Task: estimate the r2SCAN result for Fe$_{3}$Pt$_{6}$Cu in P2$_{1}$/m.
Answer: volume per atom 14.2 Å³/atom